- initially bare hexagonal La2O3(0001) after adsorption of 3.3 HBr per nm², lateral cell area of 1.20 nm²: r2SCAN+rVV10 (remark: a rebuilt layer, which a real surface needn't reach; from a provisional projection) ICOHP(Br-La), mean for added Br bonded to 3 La -2.01 eV, mean Br-La bond order (ICOBI) for added Br bonded to 3 La 0.34